Task: estimate the DFT (PBEsol) result for A-La2O3 (-0.8% biaxial strain in the (0001) plane).
Answer: strain normal to the (0001) plane 1.035 %

Task: estimate the PBE+D3(BJ) result for MoSeTe in P-3m1 (-3.6% biaxial strain in the (0001) plane).
Answer: strain normal to the (0001) plane 1.635 %

Task: estimate the r2SCAN meta-GGA result for Ta3C2Si in P6_3/mmc (-1% biaxial strain in the (0001) plane) (remark: doubtful).
Answer: strain normal to the (0001) plane 1.205 %

Task: estimate the DFT (PBEsol) result for ScInO3 in R32 (+1% biaxial strain in the (0001) plane).
Answer: strain normal to the (0001) plane -1.050 %

Q: What does DFT (PBE) give for RuIrSi4 in R-3m (+0.5% biaxial strain in the (0001) plane)?
A: The strain normal to the (0001) plane is -0.792 %.

Task: estimate the DFT-LDA result for CdSn3S2Se2 in R-3m (-0.5% biaxial strain in the (0001) plane).
Answer: strain normal to the (0001) plane 0.626 %

Task: estimate the DFT (PBE) result for Cd4Ca4As3PCl4 in P-6m2 (+0.5% biaxial strain in the (0001) plane).
Answer: strain normal to the (0001) plane -0.120 %

Task: estimate the DFT (PBE) result for CdZnSSe in P3m1 (-1% biaxial strain in the (0001) plane).
Answer: strain normal to the (0001) plane 0.667 %